- Fr2RbLuF6 [Fm-3m], (110) surface, 13.6 Å film: HISS theoretical energy band gap 7.80 eV
- Co1 Ge1 Mg1 [P4/nmm], Rh replacing Co, substituted fraction x = 1/8: LAK (remark: doubtful: it includes the strain energy of another functional's geometry) substitution energy -1.20 eV